Computed values

| Crystal | Space group | Method | Mean linear CTE at room temperature [ppm/K] | Average linear CTE (300–1000 K) [ppm/K] | Direction-averaged linear thermal expansivity at room temperature from a full quasi-harmonic calculation [ppm/K] | Gruneisen constant at room temperature | Thermal pressure coefficient at room temperature [MPa/K] | Zero-point volume expansion [% of volume] |
|---|---|---|---|---|---|---|---|---|
| stannite Cu2CdGeSe4 | I-42m | r²SCAN | 9.6 | 10.1 | 10.1 | 1.06 | 1.8 | 0.44 |
| Lu4Ba3O9 | #146 | r²SCAN | 9.1 | 10.1 | 9.6 | 1.47 | 3.2 | 0.55 |
| Y4C3 | #220 | r²SCAN | 9.6 | 10.3 | 10.3 | 1.15 | 2.3 | 0.44 |
| Hf2S | #194 | r²SCAN | 6.8 | 7.2 | 7.0 | 1.38 | 2.8 | 0.30 |